compound; symmetry; theory; result; measured
Tl2Bi2TeSe3; R3m; r2SCAN; "ion-clamped dielectric constant 17.20; lowest optical phonon frequency ω_opt(Γ) 26 cm⁻¹; highest zone-centre vibrational frequency including the LO shift 157 cm⁻¹"; -
barium lutetium tantalate (Ba₂LuTaO₆); Fm3̄m, #225; r2SCAN; "ion-clamped dielectric constant 4.35; lowest optical phonon frequency ω_opt(Γ) -7 cm⁻¹; highest zone-centre vibrational frequency including the LO shift 825 cm⁻¹"; -
BGGS (BaGa₂GeS₆); P1, #1; r2SCAN; ion-clamped dielectric constant 5.42; -
potassium fluoride (KF); Pm3̄m, #221; r2SCAN; ion-clamped dielectric constant 2.13; KF (phase not stated): electronic permittivity 1.85 (4 K)
Lu₂O₂Te; I4/mmm, #139; r2SCAN; "ion-clamped dielectric constant 6.64; lowest optical phonon frequency ω_opt(Γ) 55 cm⁻¹; highest zone-centre vibrational frequency including the LO shift 558 cm⁻¹"; -
Ga₆Ge₂SiS₃; I4̄2d, #122; r2SCAN; "ion-clamped dielectric constant 10.80; lowest optical phonon frequency ω_opt(Γ) 55 cm⁻¹; highest zone-centre vibrational frequency including the LO shift 401 cm⁻¹"; -
Rb2Li2GeO4; P-1; HSE06; "ion-clamped dielectric constant 2.65; lowest optical phonon frequency ω_opt(Γ) 52 cm⁻¹; highest zone-centre vibrational frequency including the LO shift 800 cm⁻¹"; -
NbO2(ClO2); P21/m; r2SCAN; ion-clamped dielectric constant 4.55; -
Rb₄Ta₃SbO₁₂; Pm, #6; r2SCAN; "ion-clamped dielectric constant 4.69; lowest optical phonon frequency ω_opt(Γ) 75 cm⁻¹; highest zone-centre vibrational frequency including the LO shift 875 cm⁻¹; mean polar phonon frequency 111 cm⁻¹"; -
CsTlBi₂S₄; R3̄m, #166; r2SCAN; ion-clamped dielectric constant 9.19; -
RbLiGeF₆; F4̄3m, #216; r2SCAN; "ion-clamped dielectric constant 1.98; frequency of the lowest-lying optical mode 113 cm⁻¹; highest zone-centre vibrational frequency including the LO shift 626 cm⁻¹; Pekar factor 1/ε_∞ − 1/ε_0 0.391"; -
NH₄Na₂I₃; I4̄2m, #121; r2SCAN; ion-clamped dielectric constant 3.06; -
copper(I) tetrabromoaluminate (CuAlBr₄); P4̄2c, #112; r2SCAN; "ion-clamped dielectric constant 3.35; frequency of the lowest-lying optical mode 44 cm⁻¹; highest zone-centre vibrational frequency including the LO shift 410 cm⁻¹; local-mode frequency of copper with the rest of the lattice clamped 106 cm⁻¹"; -
CuIn₅S₈ thiospinel; -; r2SCAN; ion-clamped dielectric constant 7.44; -
LiLa₂SbO₆; C2/m, #12; r2SCAN; "ion-clamped dielectric constant 4.22; lowest optical phonon frequency ω_opt(Γ) 87 cm⁻¹; highest zone-centre vibrational frequency including the LO shift 694 cm⁻¹; mean polar phonon frequency 151 cm⁻¹"; -
RbCdF3; R-3; r2SCAN; "ion-clamped dielectric constant 2.13; lowest optical phonon frequency ω_opt(Γ) 73 cm⁻¹; highest zone-centre vibrational frequency including the LO shift 394 cm⁻¹"; -
Cs₂RbCl₃F₁₂; C2/m, #12; HSE06; "ion-clamped dielectric constant 2.21; lowest optical phonon frequency ω_opt(Γ) -10 cm⁻¹; highest zone-centre vibrational frequency including the LO shift 684 cm⁻¹"; -
TaO₂(ClO₂); P2₁, #4; PBE; "ion-clamped dielectric constant 3.87; lowest optical phonon frequency ω_opt(Γ) 47 cm⁻¹; highest zone-centre vibrational frequency including the LO shift 909 cm⁻¹; total hyperbolic bandwidth 570 cm⁻¹; frequency of the softest polar mode 49 cm⁻¹"; -
zircon-type terbium arsenate; -; PBEsol; "ion-clamped dielectric constant 3.64; lowest optical phonon frequency ω_opt(Γ) 85 cm⁻¹; highest zone-centre vibrational frequency including the LO shift 907 cm⁻¹"; -
Ba3Lu2O5Te; P4/mmm; r2SCAN; "ion-clamped dielectric constant 4.68; lowest optical phonon frequency ω_opt(Γ) 31 cm⁻¹; highest zone-centre vibrational frequency including the LO shift 746 cm⁻¹"; -
ZrVO₃(PO₄); Pca2₁, #29; r2SCAN; "ion-clamped dielectric constant 3.28; frequency of the lowest-lying optical mode 52 cm⁻¹; highest zone-centre vibrational frequency including the LO shift 1240 cm⁻¹; maximum principal refractive index n_max 1.82; largest principal value of Z*(Zr) 6.83 e"; -
WMo₂Te₂O₁₅; P1, #1; r2SCAN; "ion-clamped dielectric constant 6.14; frequency of the lowest-lying optical mode 46 cm⁻¹; highest zone-centre vibrational frequency including the LO shift 1021 cm⁻¹; largest principal value of Z*(Mo) 10.26 e; maximum principal refractive index n_max 2.53"; -
Bi(CO3)F; Pnma; HSE06; "ion-clamped dielectric constant 2.92; lowest optical phonon frequency ω_opt(Γ) 23 cm⁻¹; highest zone-centre vibrational frequency including the LO shift 1584 cm⁻¹"; -
YSbSiO6; P312; r2SCAN; "ion-clamped dielectric constant 3.53; lowest optical phonon frequency ω_opt(Γ) 175 cm⁻¹; highest zone-centre vibrational frequency including the LO shift 813 cm⁻¹; mean polar phonon frequency 239 cm⁻¹"; -